Simulation summary

Calculations on Al2CaTe4 (I422, tetragonal) with rev-vdW-DF2 yield a bulk modulus K of 30 GPa. Calculations on AlAuBa2 (Amm2, orthorhombic) with HSE06 hybrid DFT yield a volume per atom of 36.2 Å3/atom.